DFT results

PBE+U run on Na3LiCr2O8 (Amm2) (remark: doubtful: it includes the strain energy of another functional's geometry) finished: energy of mixing from Na2CrO4 and Li2CrO4 in the Cmcm structure = 10.43 meV/atom